First-principles data

NiZnAs (F-43m), Al replacing Zn, sublattice concentration 1/8 / PBEsol+DMFT / highest long-lived on-site d-electron moment in the paramagnetic (PM) phase 0.038 μ_B / largest instantaneous d-shell moment m$_{inst}$ 0.944 μ_B
infinite-layer SrCuO2 (P4/mmm) / PBEsol+DMFT / highest long-lived on-site d-electron moment in the paramagnetic (PM) phase 0.164 μ_B / largest instantaneous d-shell moment m$_{inst}$ 0.750 μ_B
CoNi$_{2}$AgAl$_{4}$ (P4/mmm), neutral missing Ag atom, 32-atom host supercell / PBEsol+DMFT / highest long-lived on-site d-electron moment in the paramagnetic (PM) phase 0.372 μ_B / largest instantaneous d-shell moment m$_{inst}$ 1.347 μ_B
MnCo$_{2}$Al$_{3}$ (P4/mmm), (110) surface plane, 6.0-Å-thick slab / PBEsol+DMFT / highest long-lived on-site d-electron moment in the paramagnetic (PM) phase 2.910 μ_B / largest instantaneous d-shell moment m$_{inst}$ 3.187 μ_B
TaNb$_{2}$VN$_{4}$ (P3m1), (11-20) surface plane, 4.3-Å-thick slab / PBEsol+DMFT / highest long-lived on-site d-electron moment in the paramagnetic (PM) phase 0.412 μ_B / largest instantaneous d-shell moment m$_{inst}$ 1.811 μ_B / quasiparticle mass enhancement 1.224
Mn$_{2}$PtPd (Pmmm) / PBEsol+DMFT (remark: not the ground state) / highest long-lived on-site d-electron moment in the paramagnetic (PM) phase 3.931 μ_B / largest instantaneous d-shell moment m$_{inst}$ 4.027 μ_B
Mn2FeAs (F-43m), neutral Mn vacancy (next to 4 Fe and 4 Mn), 32-atom cell / PBEsol+DMFT / highest long-lived on-site d-electron moment in the paramagnetic (PM) phase 2.729 μ_B / largest instantaneous d-shell moment m$_{inst}$ 3.045 μ_B
IrRh$_{2}$Co$_{4}$ (Imm2) / PBEsol+DMFT / highest long-lived on-site d-electron moment in the paramagnetic (PM) phase 0.815 μ_B / largest instantaneous d-shell moment m$_{inst}$ 1.668 μ_B / quasiparticle mass enhancement 1.997
Ti$_{3}$Ni$_{4}$Si$_{4}$ (C2/m) / PBEsol+DMFT / highest long-lived on-site d-electron moment in the paramagnetic (PM) phase 0.101 μ_B / largest instantaneous d-shell moment m$_{inst}$ 1.624 μ_B
TlSe-type InGaTe$_{2}$, Ni replacing In, sublattice concentration 1/8 / PBEsol+DMFT / highest long-lived on-site d-electron moment in the paramagnetic (PM) phase 0.992 μ_B / largest instantaneous d-shell moment m$_{inst}$ 1.032 μ_B
Heusler Co2MnGa (Fm-3m), Ru substituting for Co, 1 in 16 / PBEsol+DMFT / highest long-lived on-site d-electron moment in the paramagnetic (PM) phase 3.261 μ_B / largest instantaneous d-shell moment m$_{inst}$ 3.478 μ_B
MoCo$_{2}$ (P6$_{3}$/mmc) / PBEsol+DMFT / highest long-lived on-site d-electron moment in the paramagnetic (PM) phase 0.302 μ_B / largest instantaneous d-shell moment m$_{inst}$ 1.786 μ_B / quasiparticle mass enhancement 1.452
Fe$_{4}$Pt$_{3}$Ni$_{5}$ (Amm2) / PBEsol+DMFT / highest long-lived on-site d-electron moment in the paramagnetic (PM) phase 2.637 μ_B / largest instantaneous d-shell moment m$_{inst}$ 2.841 μ_B
Cu3Au-type NbIr$_{3}$ / PBEsol+DMFT / highest long-lived on-site d-electron moment in the paramagnetic (PM) phase 0.023 μ_B / largest instantaneous d-shell moment m$_{inst}$ 1.691 μ_B
PtTiNb$_{2}$S$_{8}$ (P3m1), neutral missing Nb atom (site 1 of 2), 36-atom host supercell / PBEsol+DMFT / highest long-lived on-site d-electron moment in the paramagnetic (PM) phase 0.168 μ_B / largest instantaneous d-shell moment m$_{inst}$ 1.671 μ_B
CoPdSi (P4/nmm) / PBEsol+DMFT / highest long-lived on-site d-electron moment in the paramagnetic (PM) phase 0.227 μ_B / largest instantaneous d-shell moment m$_{inst}$ 1.357 μ_B